crystal, space group, system, method, remark, result
MgZrSb, I4/mmm, "(001) surface, 22.1 Å film", r²SCAN, -, density of states within about 0.2 eV of the Fermi level 0.495 states/eV per atom
La2Pd2Sn, P4/mbm, -, GGA-PBEsol, -, density of states within about 0.2 eV of the Fermi level 0.682 states/eV per atom; shear modulus (Hill average) 32.20 GPa; Young's modulus (Hill average) 85.73 GPa; elastic constant C11 118.5 GPa; elastic constant C12 61.51 GPa; elastic constant C13 70.72 GPa
SrPtZn, Pnma, "(010)-oriented surface, 8.9 Å film", OFR2, doubtful, density of states within about 0.2 eV of the Fermi level 0.389 states/eV per atom
MgScS2, R-3m, -, r2SCAN+rVV10, -, density of states within about 0.2 eV of the Fermi level 0.416 states/eV per atom; mean Fermi velocity 4.700 10⁵ m/s
MoCu, P4/mmm, "(110)-oriented surface, 7.2 Å film", r²SCAN, -, density of states within about 0.2 eV of the Fermi level 0.830 states/eV per atom
Ca6PdBi2, P-62m, "(10-10)-oriented surface, 7.2 Å film", GGA-PBEsol, -, density of states within about 0.2 eV of the Fermi level 0.542 states/eV per atom
Pd4Au4Ag, I4/mmm, "(100)-oriented surface, 8.4 Å film", GGA-PBEsol, -, density of states within about 0.2 eV of the Fermi level 0.924 states/eV per atom
Zr3PdAu2Zn3, P-62m, -, vdW-DF3-opt1, -, density of states within about 0.2 eV of the Fermi level 0.613 states/eV per atom
Nb5S2, I4/mmm, "(110)-oriented surface, 9.5 Å film", GGA-PBEsol, -, density of states within about 0.2 eV of the Fermi level 0.747 states/eV per atom
Sc3SeS2, Immm, "(100)-oriented surface, 7.4 Å film", HSE, -, density of states within about 0.2 eV of the Fermi level 0.402 states/eV per atom
TaV5W6, -, "slab cut parallel to the (001) plane, about 13 Å thick ({110} on the underlying cubic axes), with Nb for the outermost V", r²SCAN, -, density of states within about 0.2 eV of the Fermi level 0.729 states/eV per atom
D022 vanadium trialuminide, -, "(100)-oriented surface, 3.7 Å film", r²SCAN, -, density of states within about 0.2 eV of the Fermi level 0.583 states/eV per atom; spin polarisation near the Fermi level -3.25 %; largest spin moment on one atom 1.802 μB
ZrAg2, I4/mmm, "(100)-oriented surface, 5.3 Å film", r2SCAN+SOC, doubtful, density of states within about 0.2 eV of the Fermi level 0.733 states/eV per atom
MgPd2Cu, -, "slab cut parallel to the (110) plane, about 11 Å thick", OFR2, -, density of states within about 0.2 eV of the Fermi level 0.266 states/eV per atom
CuAl5, P4/mmm, "(101)-oriented surface, 5.4 Å film", HSE, -, density of states within about 0.2 eV of the Fermi level 0.360 states/eV per atom
LaRhNiSnAs, P4/nmm, "(100) surface, 12.8 Å film", optPBE-vdW, -, density of states within about 0.2 eV of the Fermi level 0.701 states/eV per atom